When Ta on Sb's site in BiSbTe3 in P2/m (an ordered alloy) is calculated with r²SCAN+rVV10 with HSE06 band edges (remark: an unsure finite-size correction; a charge may not be stable; such peaks were too low in GaN; this method missed its lab check on levels), the emission maximum assuming radiative hole capture by a center of charge +1 is 0.31 eV.